{"compound": "Nb7Au", "space_group": "P4/mmm", "method": "hybrid DFT (HSE06)", "bulk modulus [GPa]": 190}
{"compound": "Zr2S3Te", "space_group": "Pm", "method": "r2SCAN+D3(BJ)", "mean distance from the Zr site to its first shell of neighbours [Å]": 2.597}
{"compound": "BaAgAl2Si", "space_group": "Imm2", "system": "on the lattice of BaMgAl2Si", "method": "SCAN", "density of states within about 0.2 eV of the Fermi level [states/eV per atom]": 0.294}
{"compound": "RhAu2Zn3", "space_group": "P4/mmm", "method": "MACE-MPA-0 (machine-learned potential)", "lowest optical phonon at the zone centre (negative if imaginary) [cm⁻¹]": 49.10}
{"compound": "CaBi2SnO6", "space_group": "R3", "method": "MACE-MPA-0 (machine-learned potential)", "volume [Å³ per atom]": 15}
{"compound": "full-Heusler Co2MnSb", "system": "at a pressure of 6 GPa", "method": "DFT (LDA)", "lowest optical phonon at the zone centre (negative if imaginary) [cm⁻¹]": 199.5}
{"compound": "Ba2IrCu", "space_group": "R3m", "method": "rSCAN", "density of states within about 0.2 eV of the Fermi level [states/eV per atom]": 0.470, "mean Fermi velocity [10⁵ m/s]": 3.024}
{"compound": "ScRhNi2", "space_group": "P4/mmm", "method": "PBEsol+SOC", "density of states within about 0.2 eV of the Fermi level [states/eV per atom]": 1.096, "largest spin moment on one atom [μB]": 0.342, "largest orbital moment on one atom, in size [μB]": 0.027}
{"compound": "Al5PSb4", "space_group": "R3m", "system": "at 1.5 GPa", "method": "hybrid DFT (HSE06)", "calculated smallest direct gap [eV]": 0.970}
{"compound": "Mg2CdSc6Ga3", "space_group": "Cmmm", "method": "DFT-PBEsol", "remark": "without LO-TO splitting", "highest zone-center phonon frequency [cm⁻¹]": 281}
{"compound": "Rh", "space_group": "P63/mmc", "system": "(0001)-plane biaxial strain: +2%", "measured": "unstrained Rh (Fm-3m): resistivity = 4.5 μΩ cm (electrical conductivity), electron–phonon coupling constant = 0.27 (empirical, from tunnelling, Tc and specific heat); unstrained Rh (fcc, Fm-3m): resistivity = 4.33 μΩ cm (273.15 K, ideal resistivity, impurity part subtracted)", "method": "DFT (r2SCAN)", "resistivity from phonons at 300 K (in the basal plane) [μΩ cm]": 10.45, "resistivity from phonons at 300 K (along c) [μΩ cm]": 9.664, "electron-phonon coupling constant λ": 0.517, "electrons' mean free path at 300 K [nm]": 4.612}
{"compound": "TiCrN2", "space_group": "C2/m", "method": "DFT (LDA)", "net magnetic moment [μB per atom]": 0.5}
{"compound": "Ba2AlNbO6", "space_group": "Fm-3m", "system": "lattice fixed to that of Ba2AlBiO6", "method": "QSGW", "calculated smallest direct gap [eV]": 5.580}
{"compound": "HfTa2S4Se2", "space_group": "P-3m1", "method": "rVV10", "volume [Å³ per atom]": 22}
{"compound": "Ag2InAlSe4", "space_group": "I-4", "method": "r2SCAN+D4", "formation energy [eV per atom]": -0.6}
{"compound": "LiScAlBiO6", "space_group": "R3", "system": "-3% [1-100] uniaxial strain", "method": "DFT-PBEsol", "remark": "without LO-TO splitting", "highest zone-center phonon frequency [cm⁻¹]": 680}